With PET-OMat-S+D3(BJ) (machine-learned potential), we obtain for an Ag$_{\mathrm{Cu}}$ center in CuC$_4$NH$_3$I [No. 2] (1 in 4) a substitution energy of 0.11 eV.
Calculations on a Br$_{\mathrm{N}}$ center in c-trizirconium tetranitride (1 in 16) with PET-MAD-S 1.6 (machine-learned potential) yield a substitution energy of 4.35 eV.
Calculations on a Sb$_{\mathrm{Zr}}$ center in dizirconium silicide [No. 140] (1 in 16) with PET-OMat-S (machine-learned potential) yield a substitution energy of 1.30 eV.
Calculations on Mo substituting for Si in ε-FeSi [P213] (1 in 16) with r2SCAN (remark: doubtful: the cells may be in different spin or electronic states, so their differences needn't come from the stated change) yield a substitution energy of 1.55 eV.
Calculations on a Ta$_{\mathrm{Zr}}$ center (site 2 of 2) in D024 ZrPt$_3$ [No. 194] (1 in 8) with PBEsol yield a substitution energy of 1.73 eV.
Calculations on a Gd$_{\mathrm{In}}$ center in 3R-copper indium oxide (1 in 7) with SevenNet-l3i5 (machine-learned potential) yield a substitution energy of -4.54 eV.
With PBEsol, we obtain for a Ga$_{\mathrm{Au}}$ center (next to 2 Au and 10 Cu) in Au$_3$Cu$_{13}$ [No. 38] (1 in 6) a substitution energy of -0.48 eV.
Calculations on Br substituting for Se (site 3 of 5) in Cd7ZnSe5Te3 [P3m1] (1 in 15) with optPBE-vdW (remark: doubtful: it includes the strain energy of another functional's geometry) yield a substitution energy of 0.07 eV.
Calculations on a Li$_{\mathrm{Ag}}$ center (next to 3 Ag, 12 Au and 1 Sr) in SrAu$_8$Ag$_3$ [No. 8] (1 in 9) with HSE06 (remark: doubtful: it includes the strain energy of another functional's geometry) yield a substitution energy of -0.89 eV.
Calculations on Ge substituting for As in Ag2VAsO6 [P-1] (1 in 4) with HSE06 (remark: doubtful: it includes the strain energy of another functional's geometry) yield a substitution energy of 0.80 eV.
Calculations on a Se$_{\mathrm{Cl}}$ center (4-fold site) in rubidium silver bismuth chloride [No. 87] (1 in 18) with MACE-MPA-0+D3(BJ) (machine-learned potential) yield a substitution energy of 2.23 eV.
Calculations on a Li$_{\mathrm{Ag}}$ center in AgZn$_7$Ga$_4$ [No. 164] (1 in 4) with PBEsol yield a substitution energy of -0.40 eV.
With PBEsol, we obtain for a Cd$_{\mathrm{Al}}$ center (site 1 of 5) in WMoAl$_{10}$ [No. 149] (1 in 30) a substitution energy of 1.25 eV.
With PET-MAD-S 1.6 (machine-learned potential), we obtain for a Sn$_{\mathrm{Ge}}$ center in SrAuCuGe$_2$ [No. 119] (1 in 10) a substitution energy of 0.06 eV.
Calculations on As substituting for Si (site 5 of 6) in Sn2Ge2Si3 [P1] (1 in 12) with rev-vdW-DF2 (remark: doubtful: it includes the strain energy of another functional's geometry) yield a substitution energy of 0.18 eV.
With r2SCAN+rVV10, we obtain for Ag substituting for Cu in CuAl7 [P4/mmm] (1 in 8) a substitution energy of 0.44 eV.
Calculations on a Co$_{\mathrm{Pt}}$ center in Mg$_2$LaPt$_2$ [No. 139] (1 in 10) with PBEsol yield a substitution energy of 2.40 eV.
Calculations on Ti substituting for Ta (site 3 of 3) in Ta5Mo3 [C2/m] (1 in 15) with r2SCAN+SOC (remark: doubtful: it includes the strain energy of another functional's geometry) yield a substitution energy of 0.19 eV.
Calculations on a Na$_{\mathrm{Hf}}$ center in HfZrN$_2$ [No. 59] (1 in 8) with HSE06 (remark: doubtful: it includes the strain energy of another functional's geometry) yield a substitution energy of 3.31 eV.
Calculations on a Na$_{\mathrm{Mg}}$ center (site 1 of 3) in Mg$_3$CdZn$_2$S$_6$ [No. 8] (1 in 9) with PET-OMat-S (machine-learned potential) yield a substitution energy of 1.69 eV.
Calculations on a P$_{\mathrm{N}}$ center in manganese(II) carbodiimide [No. 166] (1 in 16) with HSE06 (remark: doubtful: it includes the strain energy of another functional's geometry) yield a substitution energy of 2.59 eV.
With r2SCAN, we obtain for an As$_{\mathrm{Sn}}$ center in K$_2$TiSnO$_6$ [No. 99] (1 in 4) (remark: doubtful) a substitution energy of -1.46 eV.
With HSE06, we obtain for a Nb$_{\mathrm{Mo}}$ center (next to 2 V and 6 W) in VW$_5$Mo$_6$ [No. 71] (1 in 12) a substitution energy of -0.04 eV.
With r2SCAN, we obtain for a Ti$_{\mathrm{W}}$ center in strontium tungsten oxide [No. 15] (1 in 4) (remark: doubtful: two programs disagree under PBEsol) a substitution energy of 3.05 eV.
Calculations on P substituting for O (site 3 of 7) in La2Zr2GeO9 [C2/m] (1 in 18) with MACE-MPA-0 (machine-learned potential) yield a substitution energy of 5.74 eV.
Calculations on a Br$_{\mathrm{S}}$ center (site 5 of 5) in Sn$_4$S$_5$SeTe$_2$ [No. 6] (1 in 10) with optPBE-vdW (remark: doubtful: it includes the strain energy of another functional's geometry) yield a substitution energy of -0.40 eV.
Calculations on a Cu$_{\mathrm{Co}}$ center in Co$_3$NiAs$_3$S$_5$ [No. 146] (1 in 6) with r2SCAN yield a substitution energy of 0.77 eV.
With PET-OMat-S (machine-learned potential), we obtain for an As$_{\mathrm{Ge}}$ center (site 6 of 9) in Ge$_9$Si$_7$ [No. 156] (1 in 27) a substitution energy of 0.22 eV.
Calculations on Pb substituting for Tl in Li2Tl [Cmcm] (1 in 12) with PBEsol yield a substitution energy of -0.24 eV.
With HSE06, we obtain for W substituting for Ti (site 2 of 2) in Ti3CrN4 [Pmmm] (1 in 12) a substitution energy of 3.80 eV.
Calculations on a Pb$_{\mathrm{Sn}}$ center in 4H-stannic sulfide [No. 186] (1 in 8) with PET-OMat-S (machine-learned potential) (remark: doubtful: it includes the strain energy of another functional's geometry) yield a substitution energy of 1.31 eV.
Calculations on an I$_{\mathrm{Se}}$ center (next to 4 Hg) in Hg$_3$Zn$_5$S$_5$Se$_3$ [No. 156] (1 in 9) with PET-OMat-S (machine-learned potential) yield a substitution energy of 0.18 eV.